r2SCAN+rVV10 predicts that the etch step (*Si)SiCl3 + *Ge-Cl → *Si-*Ge + SiCl4(g), where the two that stay were already bonded before the step (SiCl4 leaving, with a neighbour's Cl; once the site has reacted with 2 HCl) on Si0.5Ge0.5(100)-(2×1), with one Cl on each dimer atom (simulation cell with a 1.22 nm² cross-section parallel to the surface) (remark: this method missed its lab check on barriers; includes the strain of a crowded layer; one random arrangement of the alloy) has an activation barrier of 1.28 eV and a reverse barrier (from the adsorbed products) of 0.98 eV.

rev-vdW-DF2//r2SCAN+rVV10 gives the reaction Mo(cht)(CO)3 → Mo(cht)(CO)2* + CO (Mo(cht)(CO)3 = tricarbonyl(cycloheptatriene)molybdenum) on 2×1-reconstructed Si(100) with both atoms of each dimer terminated by one H apiece (cell footprint 1.18 nm²) (remark: r2SCAN+rVV10 missed its lab check on barriers) an activation barrier (from the adsorbed state) of 1.56 eV and a transition-state energy (relative to the separated reactants) of 1.05 eV.

ωB97M-V//r2SCAN+rVV10 gives the reaction SiCl2(g) + H* → SiHCl2* (insertion in a surface bond) at a surface Si atom on H-covered (11-20) face of 4H-SiC (cell cross-section 1.07 nm² parallel to the surface) (remark: not checked against measurements) an activation barrier (from the adsorbed state) of 0.97 eV, a transition-state energy (relative to the separated reactants) of 0.46 eV, a reverse barrier of 1.91 eV and an overall barrier (largest rise from any state to a later one) of 0.97 eV.

RPBE//r2SCAN+rVV10 gives the etch step (*O)3SiF + H2S(g) → (*O)2SiF(SH) + *OH (H2S breaking the Si-O back bond) on amorphous SiO2 with a surface OH concentration of 4.1 × 10¹⁴ cm⁻² (attack on the 1.63 Å bond of the Si with pre-reaction bonds to F (1.58 Å) and O (1.60, 1.61, 1.63 Å), in a cell of 1.45 nm²) (remark: r2SCAN+rVV10 missed its lab check on barriers; one patch of a glass that a learned potential made; one site of one small amorphous model; the reference surface relaxed to a lower form; the surface is metastable, as it has a lower form) an activation barrier (from the adsorbed state) of 1.79 eV, a transition-state energy (relative to the separated reactants) of 1.87 eV, a reverse barrier of 2.29 eV and an overall barrier (largest rise from any state to a later one) of 1.87 eV.

rev-vdW-DF2//r2SCAN+rVV10 gives the reaction N-H* + N-Hf(NH2)3* → (N)2Hf(NH2)2* + NH3 (condensation; following N-H* + HfCl4 → N-HfCl3* + HCl and then N-HfCl3* + NH3 → N-HfCl2(NH2)* + HCl and then N-HfCl2(NH2)* + NH3 → N-HfCl(NH2)2* + HCl and then N-HfCl(NH2)2* + NH3 → N-Hf(NH2)3* + HCl; the grafted Hf is bonded to one N and two NH2 of the surface) on NH2/NH-terminated β-Si3N4(0001) (6.0 NH2 nm⁻², 6.0 NH nm⁻²) (cell cross-section 1.50 nm² parallel to the surface) (remark: not checked against measurements) an activation barrier of 0.28 eV, a reverse barrier (from the adsorbed products) of 0.68 eV and an overall barrier (largest rise from any state to a later one, desorption included) of 0.33 eV.

HSE06-D3(BJ)//r2SCAN+rVV10 gives the reaction O-H* + O-Sn(NMe2)3* → (O)2Sn(NMe2)2* + HNMe2 (later ligand exchange; following O-H* + Sn(NMe2)4 → O-Sn(NMe2)3* + HNMe2; the grafted Sn is bonded to one O and one OH of the surface) on hydroxylated (110) face of rutile SnO2 with 4.7 terminal OH and 4.7 bridging OH per nm² (cell cross-section 1.29 nm² parallel to the surface) (remark: r2SCAN+rVV10 missed its lab check on barriers; a lower path may exist; sensitive to the slab's thickness) an activation barrier of 0.36 eV.

rev-vdW-DF2//r2SCAN+rVV10 predicts that the reaction O-H* + SiMe3(NHSiMe3) → O-SiMe3* + SiMe3(NH2) (SiMe3(NHSiMe3) = hexamethyldisilazane) on amorphous HfO2 with 6.7×10¹⁴ OH/cm² (cell footprint 1.19 nm²) (remark: r2SCAN+rVV10 missed its lab check on barriers; a lower path may exist; one patch of a glass that a learned potential made) has an activation barrier (from the adsorbed state) of 0.93 eV and a transition-state energy (relative to the separated reactants) of 0.00 eV.

HSE06-D3(BJ)//r2SCAN+rVV10 predicts that the reaction H* + H* → H2(g) (recombinative desorption) at the two atoms of one dimer (Ge-H and Ge-H) on otherwise clean Ge(001)-2×1 with in-plane strain ε∥ = −1.5% (cell cross-section 2.48 nm² parallel to the surface) (remark: r2SCAN+rVV10 missed its lab check on barriers; a higher saddle may lie on the way; other bonds change too; the surface rearranged as it relaxed) has an activation barrier of 1.98 eV and a reverse barrier (from the adsorbed products) of 0.89 eV.